trigonal Mg2CaN2O8 (No. 147)
functional: DFT-PBEsol
electron band mass: 0.56 m_0

rhombohedral ZnCN2 (No. 166)
functional: DFT-r2SCAN
electron band mass: 0.67 m_0

rhombohedral Ga2Sc2LaN5 (No. 166)
functional: DFT-r2SCAN
electron band mass: 0.51 m_0

orthorhombic HfSrSi2O7 (No. 63)
functional: TASK
electron band mass: 1.72 m_0

Ag2GeS2Se (Cmc21)
functional: r2SCAN+D3(BJ)-ATM
electron band mass: 0.14 m_0

AgIn2BiI6 (R3)
functional: vdW-DF3-opt2
electron band mass: 0.43 m_0

Mg4TaNbN6 (C2)
functional: DFT-r2SCAN
electron band mass: 0.43 m_0

monoclinic MgSiP2O8 (No. 12)
functional: r2SCAN+rVV10
electron band mass: 0.47 m_0

triclinic Ga3AlCa6As8 (No. 1)
functional: DFT-PBEsol
electron band mass: 0.36 m_0

rhombohedral NiPtHf2Ge2 (No. 160)
functional: DFT-PBEsol
electron band mass: 0.78 m_0

monoclinic BiSbTe2Br2 (No. 6)
functional: optB88-vdW
electron band mass: 0.22 m_0

trigonal Nb2LiNaS4 (No. 164)
functional: DFT (LDA)
electron band mass: 0.55 m_0

CsIBr2 (P63/mmc)
functional: DFT-r2SCAN
electron band mass: 1.20 m_0

rhombohedral AlIn4P4Sb (No. 160)
functional: MGGAC
electron band mass: 0.13 m_0

monoclinic Sn2GeSiO8 (No. 12)
functional: DFT-PBEsol
electron band mass: 0.23 m_0

monoclinic Mg2Ge2PSb3 (No. 5)
functional: HLE16
electron band mass: 0.09 m_0

monoclinic Sc4GaInN6 (No. 8)
functional: DFT-r2SCAN
remark: doubtful
electron band mass: 0.35 m_0

rhombohedral Zn2CdBeSe4 (No. 160)
functional: DFT-PBEsol
electron band mass: 0.11 m_0

Ca2CN2BrI (Cm)
functional: DFT-r2SCAN
remark: doubtful: two programs disagree under PBEsol
electron band mass: 0.64 m_0

triclinic KB3S5 (No. 1)
functional: DFT-r2SCAN
electron band mass: 1.06 m_0

tetragonal Al2GaScN4 (No. 99)
functional: MS0
electron band mass: 0.31 m_0

tetragonal CuLi3Cl4 (No. 121)
functional: DFT-PBEsol
electron band mass: 0.45 m_0

monoclinic AlLuK2O4 (No. 10)
functional: MVS
electron band mass: 0.45 m_0

rhombohedral InTl2CsCl6 (No. 146)
functional: DFT-r2SCAN
electron band mass: 1.82 m_0